DFT-r2SCAN run on V7Hg2 in I4/mmm, #139 finished: enthalpy of formation = 0.05 eV atom⁻¹
DFT-HSE06 run on pyrochlore Lu2Mn2O7 finished: computed direct gap Eg^dir = 2.80 eV, computed Eg^SOC = 2.76 eV
DFT-r2SCAN run on YMg3N3 in P63/mmc, #194 finished: K0 = 130 GPa
DFT-r2SCAN run on Fe2GeB2 in Cmmm, (041) surface finished: surface energy γ = 0.76 J/m^2
DFT-r2SCAN run on ThHf2S6 in P-31m, #162 finished: optical dielectric constant calculated with r2SCAN = 6.39
HSEsol run on half-Heusler ScPtSb finished: net magnetic moment μ = 0.00 μB/atom
r2SCAN+rVV10 run on BaGeC in Immm finished: weighted surface energy γ̄ (Wulff shape) = 0.72 J/m^2, percentage area of the main crystallographic form in the equilibrium habit = 54 %, particle flatness (Wulff model) = 2.49, degree of elongation of the equilibrium particle shape = 1.19, Wulff shape sphericity Ψ = 0.78, formation energy of a 5 nm nanoparticle = -0.345 eV atom⁻¹
DFT-r2SCAN run on LaCoGa in P4/nmm, #129 finished: net magnetic moment μ = 0.00 μB/atom
DFT-r2SCAN run on Sc3Sb5O12 in I-43m finished: G = 45 GPa, elastic modulus = 114 GPa
DFT-PBEsol run on low quartz (SiO2) finished: net magnetic moment μ = 0.00 μB/atom
DFT-HSE06 run on Ga7Te10 in R32, #155 finished: computed Eg = 1.59 eV
DFT-r2SCAN run on Li2GdScNb20O32 in P1, #1 (remark: the magnetic order is undecided) finished: maximum local moment m_max = 6.83 μ_B, saturation magnetisation μ_0M_s = 0.11 T, magnetic energy difference ΔE = E_other − EFM (lowest-energy other order) = 0.0 meV per magnetic atom